crystal; symmetry; system; theory; area-weighted surface energy ⟨γ⟩ from the Wulff construction (MLIP-relaxed slabs, no DFT relaxation) [J m⁻²]; A_hkl/A_total of the dominant {hkl} form in the Wulff construction (MLIP-only slab relaxation) [%]; Wulff shape flatness (slabs relaxed with an MLIP only); equilibrium morphology elongation from slabs optimized solely with a machine-learned force field; ECS sphericity from surface slabs optimised with an ML potential alone; {100} facet fraction in the Wulff construction (MLIP-relaxed slabs, no DFT relaxation) [%]
cubic U3Ni3Bi4; I-43d, No. 220; face: (1 0 0); PET-OMat, on slabs that it relaxed and DFT didn't; 0.92; 63; 1; 1; 0.98; 0.00